Computed values

Within DFT (r2SCAN), B at the Σ9 (221)[1-10] symmetric tilt grain boundary in bcc Mo (1.12 solute atoms per nm²) (remark: this method missed its lab check) is found to have a segregation energy at the most favorable segregation site, referenced to the lowest-energy bulk Mo site (negative means segregation is favorable) of -2.95 eV.